Simulation summary

Q: What does harmonic transition-state theory on RPBE//rev-vdW-DF2 give for RuO4(ads) → RuO3(ads) + O(ads) over I-precovered (4.1 per nm²) Ru/Si-terminated RuSi(110) of the CsCl type (surface cell area 0.97 nm²) (remark: the surface itself rearranges; the layer rearranges into a higher form than its reference, and a lower one may exist; an earlier saddle may be higher; may be too fast, as any rise to the separated fragments isn't counted)?
A: The base-10 logarithm of the forward reaction rate constant in s⁻¹ at 200 °C is 13.0, the base-10 logarithm of the forward reaction rate constant in s⁻¹ at 300 °C is 13.1, the base-10 logarithm of the forward reaction rate constant in s⁻¹ at 400 °C is 13.1 and the log10 of the reactive uptake coefficient at 300 °C, excluding site blocking by the layer is 0.0.

Task: estimate the PBEsol on r2SCAN geometries result for one impact of a neutral 15 eV Ar atom on (100)-oriented Si slab with a 2×1 reconstruction and every dimer atom singly terminated by H (incident along the surface normal, impact point 0.1 Å from the centre of the widest gap among the topmost atoms, path 1.91 Å from Si at 1.2 Å below the top and 0.15 Å from Si at 2.5 Å below the top, substrate at 0 K, snapshot at maximum force on the projectile) (remark: not checked against measurements; one trajectory, not a mean).
Answer: E_pot relative to the resting slab plus the isolated projectile 8.56 eV

Q: What does rev-vdW-DF2 give for a parallel bilayer of CdI2 in AbC BcA stacking (sites lettered from the bottom, anions in capitals) (remark: not checked against measurements)?
A: The valence band edge Ev relative to the vacuum above the top surface is -6.406 eV and the CB edge position vs. top vacuum level is -4.289 eV.

Task: estimate the rev-vdW-DF2 result for the band of the bend of CH bonded to two C and Ru (the 3rd highest in wavenumber of 7 such; one mode per cell) at the reacting site after the step RuCp2 → C10H9Ru* + H* (RuCp2 dissociates at a C-H bond of a ring) on Ir(111), with a quarter layer of O in fcc hollows (2×2) (cell area 1.0 nm²) (remark: not checked against measurements; the product may have lower forms).
Answer: IR band intensity per simulation cell (electric field along the surface normal) 0.0 km/mol